Simulation summary

At the LAK on r²SCAN geometries level, a metal with a share of the trapped electrons at an O vacancy holding one H (charge -1; with two electrons trapped on metals) in amorphous multicomponent oxide with In, Ga and Zn cations in a mole ratio of 2:1:3 (remark: such values missed their lab check; a learned potential made the glass; most sites may ionize in a larger cell; some sites include a lasting rearrangement of the glass; most sites are probably less stable than at charge +1) shows a magnitude of the ⁷¹Ga quadrupole coupling constant C_Q, averaged over 6 sites where the metal is Ga of 19.4 MHz, a minimum magnitude of C_Q(⁷¹Ga) over 6 such Ga sites of 14.2 MHz, a ⁷¹Ga QCC magnitude (C_Q), max. of 6 sites where the metal is Ga of 26.6 MHz and a 1σ scatter in the magnitude of C_Q(⁷¹Ga) over 6 sites occupied by Ga of 4.7 MHz. According to LAK on r²SCAN geometries, the nearest metal to an H on metal at an O vacancy holding one H (charge -1; with two electrons trapped on metals) in non-crystalline Ga-Zn oxide of metal composition Ga:Zn = 2:1 (remark: such values missed their lab check; a learned potential made the glass; some sites may ionize in a larger cell; some sites include a lasting rearrangement of the glass) has a magnitude of the ⁷¹Ga quadrupole coupling constant C_Q, averaged over 20 sites where the metal is Ga of 20.4 MHz, a minimum magnitude of C_Q(⁷¹Ga) over 20 such Ga sites of 7.8 MHz, a ⁷¹Ga QCC magnitude (C_Q), max. of 20 sites where the metal is Ga of 39.9 MHz, a 1σ scatter in the magnitude of C_Q(⁷¹Ga) over 20 sites occupied by Ga of 8.3 MHz, a ⁷¹Ga mean absolute C_Q over 11 sites bonded to 3 O and 1 H of 21.1 MHz and a ⁷¹Ga mean absolute C_Q over 9 sites bonded to 4 O and 1 H of 19.6 MHz. At the HSE06 on r²SCAN geometries level, a metal with a share of the trapped electrons at an O vacancy (charge 0) in a-InGaZnO4 model prepared by cooling at 3 K/ps (remark: such values missed their lab check; a learned potential made the glass) shows a magnitude of the ⁷¹Ga quadrupole coupling constant C_Q, averaged over 20 sites where the metal is Ga of 22.2 MHz, a minimum magnitude of C_Q(⁷¹Ga) over 20 such Ga sites of 9.2 MHz, a ⁷¹Ga QCC magnitude (C_Q), max. of 20 sites where the metal is Ga of 49.6 MHz and a 1σ scatter in the magnitude of C_Q(⁷¹Ga) over 20 sites occupied by Ga of 9.2 MHz. At the LAK on r²SCAN geometries level, the nearest metal to an H on metal at interstitial H (charge -1) in a-Ga2O3 (remark: such values missed their lab check; a learned potential made the glass; some sites aren't minima in HSE06; some sites include a lasting rearrangement of the glass; most sites probably have a lower form) shows a ⁷¹Ga mean absolute C_Q over 3 sites bonded to 5 O and 1 H of 22.7 MHz. At the r²SCAN level, the nearest metal to an H on metal at an O vacancy holding one H (charge -1; with two electrons trapped on metals) in non-crystalline Ga-Zn oxide of metal composition Ga:Zn = 1:1 (remark: such values missed their lab check; a learned potential made the glass; some sites may ionize in a larger cell; some sites include a lasting rearrangement of the glass) shows a magnitude of the ⁷¹Ga quadrupole coupling constant C_Q, averaged over 11 sites where the metal is Ga of 18.0 MHz, a minimum magnitude of C_Q(⁷¹Ga) over 11 such Ga sites of 9.2 MHz, a ⁷¹Ga QCC magnitude (C_Q), max. of 11 sites where the metal is Ga of 30.2 MHz and a 1σ scatter in the magnitude of C_Q(⁷¹Ga) over 11 sites occupied by Ga of 5.6 MHz.